Task: estimate the PBEsol+DMFT result for tetragonal HfMn2P2 (I4/mmm, tetragonal).
Answer: largest long-lived d-shell local moment in the paramagnetic state 0.285 μ_B, largest equal-time local magnetic moment of any d shell 1.828 μ_B and m*/m_band 1.318

Q: What does PBEsol+DMFT give for Rh3Co (Pm-3m)?
A: The largest long-lived d-shell local moment in the paramagnetic state is 0.757 μ_B, the largest equal-time local magnetic moment of any d shell is 1.668 μ_B and the m*/m_band is 1.560.